{"compound": "ZrSiC2", "space_group": "P3m1", "system": "+1.6% biaxial strain in the (0001) plane, other dimensions held", "method": "r²SCAN", "nearest-neighbor distance averaged over all atoms [Å]": 2.000, "shortest center-to-vertex distance in the C coordination polyhedron [Å]": 1.887, "distance from C to its farthest first-shell neighbor [Å]": 2.223}
{"compound": "Sn4Au2NiCo", "space_group": "P2/m", "system": "+3% equibiaxial strain in (100), other strain components zero", "method": "DFT-LDA", "electronic DOS in a window of about ±0.2 eV centered on the Fermi energy [states/eV per atom]": 0.556}
{"compound": "BaSrZr2O6", "space_group": "Amm2", "system": "+3% biaxial strain in the (010) plane", "method": "GGA-PBEsol", "mean atomic volume [A^3/atom]": 15.0}
{"compound": "ordered Na0.5Li0.5Cl", "space_group": "P4/mmm", "method": "TPSS", "remark": "doubtful", "softest optical mode frequency at q = 0 (negative if unstable) [cm-1]": -49.50}
{"compound": "ZrSe2", "space_group": "P42/nmc", "method": "GGA-PBEsol", "mean atomic volume [A^3/atom]": 23.3}
{"compound": "AlCuIr", "space_group": "P3m1", "method": "GGA-PBE", "ΔHf [eV atom⁻¹]": -0.23}
{"compound": "PbLi2NAs", "space_group": "P4/mmm", "method": "PET-OMAD-S (machine-learned potential)", "ΔHf [eV atom⁻¹]": -0.06}
{"compound": "WSSe", "space_group": "P-6m2", "method": "DFT-LDA", "mean atomic volume [A^3/atom]": 18.2}
{"compound": "Cs2GeI6", "space_group": "Fm-3m", "system": "on the lattice of Cs2SnI6", "method": "GGA-PBEsol", "K0 [GPa]": 8}
{"compound": "Al2GaPAs2", "space_group": "P3m1", "system": "ε_[0001] = +1.5%, uniaxial", "method": "r²SCAN", "me* [m_e]": 0.34}
{"compound": "NaC8", "space_group": "Fddd", "method": "PET-OMAD-S (machine-learned potential)", "remark": "without LO-TO splitting", "top zone-centre optical mode [cm-1]": 1400}
{"compound": "GeV3C3Sn", "space_group": "Pmm2", "method": "r²SCAN", "calculated VBM–CBM gap [eV]": 0.00}
{"compound": "Sc2AlP3", "space_group": "P-6m2", "system": "at 10 GPa", "method": "GGA-PBEsol", "lattice constant a [Å]": 3.539, "cell length c [Å]": 9.052, "density ρ [g cm⁻³]": 3.548, "nearest-neighbor distance averaged over all atoms [Å]": 2.526, "shortest center-to-vertex distance in the Sc coordination polyhedron [Å]": 2.552, "distance from Sc to its farthest first-shell neighbor [Å]": 2.578}
{"compound": "NiCu2O3", "space_group": "P4_2/mmc", "system": "ε_[110] = -1.2%, uniaxial", "method": "GGA-PBE", "lattice constant a [Å]": 2.902, "cell length c [Å]": 15.47, "density ρ [g cm⁻³]": 5.958, "nearest-neighbor distance averaged over all atoms [Å]": 1.929, "shortest center-to-vertex distance in the Ni coordination polyhedron [Å]": 1.900, "distance from Ni to its farthest first-shell neighbor [Å]": 1.900}
{"compound": "TaNbCN", "space_group": "P4/mmm", "system": "+2.4% biaxial strain in the (100) plane", "method": "PET-MAD-S 1.6 (machine-learned potential)", "mean atomic volume [A^3/atom]": 11.3}
{"compound": "cubic zirconia", "space_group": "Fm-3m", "system": "at 1.5 gigapascals", "method": "GGA-PBEsol", "mh* (harmonic average over directions) [m_e]": 0.696}